Calculated properties

Task: estimate the LAK on r2SCAN geometries result for an H atom (of a hydroxyl; nearest O at 1.027 and 1.48 Å; its O has Ga at 1.86 Å (which has 4 O), In at 2.21 Å (6 O)) at interstitial H (charge -1; as a hydroxyl; nearest metals Ga at 2.3 Å, Zn at 2.6 Å, In at 2.7 Å, Ga at 2.7 Å and Ga at 3.0 Å) in amorphous In-Ga-Zn oxide (In:Ga:Zn = 3:2:1) (remark: such values missed their lab check, which had only other elements; a learned potential made the glass; it may ionize in a larger cell; metals trap two of the electrons, and in HSE06 such forms are almost never as stable as charge +1).
Answer: ²H quadrupole coupling constant C_Q 0.134 MHz and asymmetry parameter of the nuclear quadrupole interaction 0.11

Q: What does HSE06 ΔSCF on r2SCAN+rVV10 geometries give for an O atom (in HO2; bonded to H and O; donating an H bond to O) of reacted O3 (split into HO2 (with H from the slab, on Hf) and H2NO (with NH2 from the slab, with no bond to the surface)) on amino-functionalized (001) facet of monoclinic-phase HfO2, carrying 3.8 NH2 bridges and 3.8 OH bridges per nm² (adsorbed at a surface density of 0.95 × 10¹⁴ per cm²) (remark: not checked against measurements; the surface is metastable, as it has a lower form; other products may be lower; less sure, as electrons probably drifted into a level that the hole pulls down)?
A: The O 1s binding energy shift referenced to O bonded to 2 O in the free O3 molecule is -10.25 eV.

Task: estimate the ωB97X-D3(BJ) result for gaseous PtH2F4.
Answer: electric dipole magnitude 2.92 D

Task: estimate the RPBE on rescaled r2SCAN geometries result for iodine trapped by the aluminum vacancy in cubic RuAl in Pm-3m, cubic (remark: not checked against measurements; the lowest interstitial has a host atom off its site, which may take a high barrier to reach; the small cell strains the interstitial, raising its energy; the lone vacancy reconstructs, with one Ru atom moved from its own site to a site of Al).
Answer: log10 of the vacancy-to-host-atom ratio at which half of the iodine is trapped at 100 °C -108.7, log10 of the vacancy-to-host-atom ratio at which half of the iodine is trapped at 400 °C -59.5 and log10 of the vacancy-to-host-atom ratio at which half of the iodine is trapped at 800 °C -36.6

Q: What does PBEsol ΔSCF on r2SCAN+rVV10 geometries give for a C atom (in C3H9Si; bonded to 3 H and Si; one of 3 alike) of reacted SiHMe3 (split into C3H9Si (on O) and H (on Ga)) on bare β-Ga2O3(010) (coverage 0.73 per nm²) (remark: not checked against measurements; the surface is metastable, as it has a lower form; other products may be lower)?
A: The core-level C 1s binding-energy shift (relative to C bonded to 3 H and Si in gaseous SiHMe3) is -0.19 eV.

Q: What does ωB97M(2) with measured sublimation enthalpies give for the reaction WOF4(g) + SiH(CH3)3(g) → W(s) + SiF4(g) + CO(g) + H2(g) + 2 CH4(g) (remark: the same calculation in ωB97M-V missed its lab check)?
A: The change in enthalpy on reaction, ΔH, at 298 K is -1.79 eV.

Q: What does DFT (r2SCAN) give for an Al vacancy near the interface of SiO2 deposited on the polar faces of Al0.25Ga0.75N (3.1 Å from interface 1 toward the Al0.25Ga0.75N bulk, metal-polar (0001) Al0.25Ga0.75N/SiO2 boundary, bonds to 4 N) (remark: one site in one model; a broken-symmetry spin state; the same calculation in HSE06 missed its lab check)?
A: The effective correlation energy U_eff at charge state 0 is 0.60 eV.

Q: What does r2SCAN+rVV10 give for Cl on N's site beside Cl on N's site in free-standing monolayer h-BN (remark: such values missed their lab check)?
A: The transition level ε(+/0) measured from the VBM is -0.48 eV and the (+1/0) transition level referenced to vacuum is -6.52 eV.

Q: What does ωB97M-V/SMD//B3LYP-D4 give for Ga–O bond cleavage in Ga(OH)2(H2O)-OGa(OH)2(H2O) (a cluster model of Ga2O3) by HF2⁻ in aqueous solution (3 additional explicit waters, etchant concentration 1 mol/L, via initial coordination of the entering group to the metal) (remark: this method missed its lab check; the metal has fewer neighbors than in many solids, so may react far more easily than its film; the metal may hold too few waters; ωB97M-V's barriers on metals are below measured ones; forms with a further bridge, which can be much lower, were left out)?
A: The gas-phase ΔE_el part of the activation Gibbs energy at 25 °C is 48.5 kJ/mol, the solvation contribution to the Gibbs free energy of activation (implicit solvent, 25 °C) is -11.4 kJ/mol, the zero-point energy contribution to the Gibbs free energy of activation at 25 °C is -11.2 kJ/mol, the thermal enthalpy term ΔH‡_therm of the Gibbs energy of activation at 25 °C is 2.6 kJ/mol and the -TΔS term in the Gibbs free energy barrier at 25 °C is -7.9 kJ/mol.

Q: What does DFT (r2SCAN) give for a Zn atom (bonded to 4 O; 3.88 Å from the defect) at interstitial H (charge -1; as a hydroxyl; nearest metals Zn at 2.4 Å, Zn at 2.4 Å, Zn at 2.5 Å, Ga at 2.6 Å and Zn at 2.8 Å) in amorphous GaZnO_x (Ga/Zn = 1/5) (remark: not checked against measurements; a learned potential made the glass; metals trap two of the electrons, and in HSE06 such forms are almost never as stable as charge +1; without the cell's charged background, about 0.2 eV higher per unit of positive charge; with the core hole its sign may differ)?
A: The initial-state contribution to the Zn 1s binding energy shift from the average over Zn atoms in the defect-free film is 0.35 eV and the initial-state zinc 1s core-electron binding energy minus that of the same atom without the defect is -0.08 eV.

Q: What does transition-state theory on HSE06-D3(BJ)//r2SCAN+rVV10 with a ωB97M-V cluster correction give for the reaction Si-H* + PO(OMe)3 → Si-PO(OMe)2* + MeOH (ligand exchange on a hydrogen-ended surface) on 2×1-reconstructed Si(100) surface with each dimer atom capped by a single hydrogen atom (cell area 1.18 nm²) (remark: not checked against measurements)?
A: The log10(k_f/s⁻¹) at 100 °C starting from the adsorbed pre-reaction complex is -28.4, the log10(k_f/s⁻¹) at 200 °C starting from the adsorbed pre-reaction complex is -19.7, the log10(k_f/s⁻¹) at 300 °C starting from the adsorbed pre-reaction complex is -14.0 and the log10(k_f/s⁻¹) at 400 °C starting from the adsorbed pre-reaction complex is -10.1.

Task: estimate the HSE06 on r2SCAN geometries result for an O atom (bonded to 2 In and 2 Ga; 2.85 Å from the defect) at interstitial H (charge -1; as H on metal; nearest metals Ga at 1.7 Å, Ga at 1.9 Å, In at 3.3 Å, Ga at 3.4 Å and Ga at 3.4 Å) in amorphous InGaO_x (In/Ga = 1/2) (remark: such values missed their lab check; a learned potential made the glass; usually not the lowest form at this charge).
Answer: C_Q (e²qQ/h) of ¹⁷O -3.20 MHz

Q: What does G0W0@ωB97X-D3(BJ)//ωB97X-D3(BJ) give for gaseous InH(OtBu) (name: (tert-butoxo)hydridoindium) (remark: not checked against measurements)?
A: The electron binding energy of occupied level 7, numbered downward from the highest with degenerate levels taken together is 12.3 eV, the electron binding energy of occupied level 8, numbered downward from the highest with degenerate levels taken together is 13.1 eV, the electron binding energy of occupied level 9, numbered downward from the highest with degenerate levels taken together is 13.5 eV, the electron binding energy of occupied level 10, numbered downward from the highest with degenerate levels taken together is 14.0 eV, the electron binding energy of occupied level 11, numbered downward from the highest with degenerate levels taken together is 15.3 eV and the electron binding energy of occupied level 12, numbered downward from the highest with degenerate levels taken together is 15.6 eV.

Task: estimate the DFT (r2SCAN) result for the (B_{Ga}–As_{N}) defect complex in hexagonal GaN (charge +4, C1 symmetry, further mode above the host's phonon bands: the only one, largest on an N with 4 Ga as neighbours) (remark: further local modes may be missing).
Answer: vibrational frequency in the harmonic approximation 759 cm^-1

Q: What does rev-vdW-DF2 give for an ordered monolayer of the alkyne C10H18 (R-C≡CH → RCC* + ½ H2, R = octyl) on bare Ag(111) (remark: not checked against measurements; a small difference, which magnifies errors)?
A: The incremental reaction energy per added molecule (3.97 → 4.63 nm⁻², negative if exothermic) is -0.9 eV and the incremental reaction energy per added molecule (4.63 → 5.56 nm⁻², negative if exothermic) is -0.7 eV.

Q: What does RPBE ΔSCF on r2SCAN+rVV10 geometries give for a Si atom (bonded to 2 Cl, and to 2 Si and 2 Ti of the surface) of intact adsorbed SiCl2 on bare TiSi2 (001) substrate (C54 phase) (adsorbed at a surface density of 0.64 × 10¹⁴ per cm²) (remark: not checked against measurements; the thin slab distorts; the surface is metastable, as it has a lower form; at best metastable, as a reacted form is lower)?
A: The Si 2p3/2 BE shift from Si with 2 bonded Cl neighbors in SiCl2 vapor (WF of the adsorbate-free surface added) is -4.95 eV.